compound, symmetry, system, method, remark, result
initially unpassivated ruthenium (0001) surface with bromine adsorbed to an areal density of 11.9 atoms/nm², -, surface area of 0.76 nm² per cell, r²SCAN+rVV10, "a rebuilt layer, which a real surface needn't reach; this method missed its lab check on level shifts", work function 6.09 eV; change in work function from the unmodified surface 1.01 eV
pseudomorphic V overlayer on Ir(110), -, 3 ML, r²SCAN+rVV10, -, work function 3.96 eV; shortest distance from the first layer to substrate Ir 2.52 Å; Bader charge per atom of the first layer 0.79 e; magnitude of the top layer's Hirshfeld spin moment per atom 1.85 μB; top layer's d-band centre relative to the Fermi level 0.80 eV
"(10-11)-oriented, silicon-terminated hexagonal MoSi2 with an atomic phosphorus overlayer", -, in-plane cell area 1.07 nm², rev-vdW-DF2, at best metastable in rev-vdW-DF2, work function (16.9 per nm²) 4.66 eV; mean Bader charge per adsorbate (16.9 per nm²) -0.44 e
Cu, Fm-3m, "free-standing 1.07 nm thick (100) film, 6 atomic layers, with 7.8 H atoms/nm² adsorbed in an ordered layer on the top face", RPBE on rescaled r²SCAN geometries, this method missed its lab check on elements' work functions, work function (mean of the top and bottom faces) 4.34 eV
"Ir(111), with a quarter layer of O in fcc hollows (2×2), after adsorbing 11.8 Cl per nm²", -, surface area of 1.02 nm² per cell, rev-vdW-DF2//r²SCAN+rVV10, "a rebuilt layer, which a real surface needn't reach; r2SCAN+rVV10 missed its lab check on level shifts; r2SCAN+rVV10's magnetism here may be an artefact", work function 6.87 eV; change in work function from the unmodified surface 1.02 eV
clean Mo(110) surface, -, "full inhibitor layer of butylamine (bound by BuNH2 → C4H10N* + ½ H2), A = 1.54 nm², θ = 5.9 molecules nm⁻²", r²SCAN+rVV10, -, work function 2.69 eV
RuAl, Pm-3m, "freestanding 2.32-nm-thick (110)-oriented thin film, 11-atomic-layer-thick film", r2SCAN, "this method missed its lab check on elements' work functions; magnetic here, unlike the bulk, perhaps spuriously", work function 4.79 eV
an adlayer of CN on Co/Si-terminated CoSi(100), -, 1.17 nm² cell, rev-vdW-DF2, the surface itself rearranges; at best metastable in rev-vdW-DF2; lies above a mixture of thinner and denser layers in rev-vdW-DF2, work function (10.2 per nm²) 7.99 eV; mean Bader charge per adsorbate (10.2 per nm²) -0.85 e
clean Rh(111) surface, -, A = 0.99 nm² per cell, r²SCAN+rVV10, r2SCAN+rVV10's magnetism here may be an artefact, work function 5.22 eV
single Hf adatom on suspended graphene containing a divacancy with its 4 edge atoms alternately replaced by N and O, -, "initial adsorption site, periodic layer of 70 atoms per supercell", r²SCAN+rVV10, -, work function (on the atom's side) 3.86 eV
one Mn atom on free-standing graphene with a 21.8° tilt boundary of pentagons and heptagons, -, "where it lands, in a periodic sheet of 96 atoms", r²SCAN+rVV10, -, work function (on the atom's side) 4.06 eV
Si-terminated PtSi(011) bearing an OH adlayer (axes b < a < c), -, in-plane cell area 1.58 nm², rev-vdW-DF2, "the surface itself rearranges; at best metastable in rev-vdW-DF2; may be far too high, as forms that rebuild the surface were set aside", work function (12.7 per nm²) 5.38 eV; mean Bader charge per adsorbate (12.7 per nm²) -0.77 e